Ga1 N1, Ca–Be defect pair (Ca_{Ga}–Be_{Ga}), charge -1, spin 1/2, about C1 symmetry, nucleus: Ga with 4 N at 1.91 to 1.98 Å, 1.98 Å from the atom with the most spin | r2SCAN on HSE06 geometries | nuclear quadrupole coupling constant (NQCC) of gallium-69 14.4 MHz | Voronoi spin population of the atom -0.006 electrons
beta-Ga2O3, Cl–Ca defect pair (Cl_{O}–Ca_{Ga}), charge +1, spin 1/2, on the O site with 3 Ga at a mean 1.91 Å and the Ga site with 6 O at a mean 2.00 Å, about C1 symmetry, nucleus: Ga with 4 O at 1.83 to 1.87 Å, 4.32 Å from the atom with the most spin | PBEsol on HSE06 geometries | nuclear quadrupole coupling constant (NQCC) of gallium-69 15.4 MHz | Voronoi spin population of the atom 0.001 electrons